monoclinic Cu2NiGeO4 in P2/m; r2SCAN+U; distance to the next valence band of its spin: 0.09 eV
pyr-FeF3; r2SCAN+U; distance to the next valence band of its spin: 0.20 eV
triclinic BaCu2(PO4)2 in P-1; DFT-r2SCAN; distance to the next valence band of its spin: 0.21 eV
orthorhombic GdFeON in Pca21; DFT-r2SCAN; distance to the next valence band of its spin: 0.01 eV
CrCoSi in Pnma; DFT-r2SCAN; distance to the next valence band of its spin: 0.07 eV
C32H20Cl4Cu2N2O8 in C2/m; r2SCAN+rVV10; distance to the next valence band of its spin: 0.48 eV
orthorhombic Mg14TiVO16 in Pmmm; r2SCAN+U; distance to the next valence band of its spin: 0.00 eV
Tl3NpSb3Se8 in R-3m; r2SCAN+rVV10; distance to the next valence band of its spin: 0.39 eV
monoclinic Rb3Ce2PuS6 in C2/m; r2SCAN+rVV10; distance to the next valence band of its spin: 0.00 eV; distance to the valence top of the other spin: 2.13 eV
K2HgF5 in C2/c; DFT-r2SCAN; distance to the next valence band of its spin: 0.21 eV
trigonal Cm2SnI2 in P-3m1; r2SCAN+rVV10; distance to the next valence band of its spin: 0.00 eV
orthorhombic BaCoF5 in P212121; r2SCAN+U; distance to the next valence band of its spin: 0.00 eV
ZrV(PO4)2 in C2/m; r2SCAN+U; distance to the next valence band of its spin: 0.14 eV
monoclinic KAgFeCl5 in C2/c; r2SCAN+U+rVV10; distance to the next valence band of its spin: 0.02 eV
monoclinic Ba2NpMoO6 in C2/m; r2SCAN+U; distance to the next valence band of its spin: 0.12 eV
rhombohedral PuZnPO in R-3m; DFT-r2SCAN; distance to the next valence band of its spin: 0.00 eV
trigonal TlHgCrF6 in P312; r2SCAN+U; distance to the next valence band of its spin: 0.05 eV
monoclinic La5Rh2O12 in C2/m; DFT-r2SCAN; distance to the next valence band of its spin: 0.32 eV
rhombohedral K4CePr3S8 in R-3m; r2SCAN+rVV10; distance to the next valence band of its spin: 1.94 eV; distance to the valence top of the other spin: 1.92 eV
monoclinic K3NpCl6 in P21/c; r2SCAN+rVV10; distance to the next valence band of its spin: 0.00 eV
triclinic RbAg2ThCl8 in P-1; r2SCAN+rVV10; distance to the next valence band of its spin: 0.07 eV
monoclinic TlCeP2S6 in P21/c; DFT-r2SCAN; distance to the next valence band of its spin: 0.00 eV; distance to the valence top of the other spin: 0.84 eV
monoclinic Rb3PaU2As6 in C2/m; r2SCAN+rVV10; distance to the next valence band of its spin: 0.13 eV
tetragonal Ra3VO5 in I4/mcm; r2SCAN+U; distance to the next valence band of its spin: 1.37 eV